potassium arsenide (K₃As) [#194], (101̄0) face, terminated by half a plane of K, with K₂As beneath | r2SCAN+rVV10 | direction-averaged surface stress (tensile positive) 0.6 N/m
cobalt aluminum silicide (Co₂Al₂Si) [#164], (011̄1) face, Al-terminated, with Co beneath | DFT-r2SCAN | direction-averaged surface stress (tensile positive) 1.9 N/m